Calculated properties

When Ti5Al (P-62m) is calculated with EAM (force field) (remark: doubtful: the cell and its end members may not have kept one structure), the mixing energy relative to Ti and Al in the P63/mmc structure is -189.4 meV atom⁻¹.